Simulation summary

Within PBE0-1/3, C6H20Cl2N2O10 (C2/c, No. 15) is found to have a theoretical VBM–CBM gap of 9.29 eV.
C8H5ClN4 (P-1, No. 2) (+1% (001) biaxial strain, out-of-plane dimension fixed) was studied in DD-r²SCANH (remark: doubtful: a control may not isolate what it is meant to, or may not be quite as described), where its theoretical VBM–CBM gap equals 5.31 eV.
Within r²SCAN-L, CrWN2 (R3m) (spins parallel) is found to have a theoretical VBM–CBM gap of 0.00 eV.
Pb3ZnSnS5 (R3m) (on the lattice of Pb3CdSnS5) was studied in DFT-HSE06, where its theoretical VBM–CBM gap equals 0.99 eV.